| Crystal | Space group | Method | Bulk modulus [GPa] | expt. |
|---|---|---|---|---|
| K2Zn(CN)4 | Fd-3m | revPBE | 14 | - |
| dimorphite (tetraarsenic trisulfide) | - | optB86b-vdW | 11 | bulk modulus 17 GPa (β, 298 K, isothermal) |